Simulation summary

In<sub>3</sub>S<sub>4</sub> [Fd-3m, cubic] ((001)-plane biaxial strain: +1%) was studied in AM05, where its calculated electronic band gap equals 0.0 eV.
MgTaCoAu [P4mm, tetragonal] was studied in PBEsol+DMFT, where its maximum dynamically screened moment of a d shell in the paramagnetic state equals 0.352 Bohr magnetons, its maximum short-time (τ = 0) d-shell moment equals 1.449 Bohr magnetons and its quasiparticle mass enhancement equals 1.307.